DFT results

La6Pd7Bi6 [Cm]; DFT (r2SCAN); mean DOS on the emptier side of the Fermi level 0.45 per eV per atom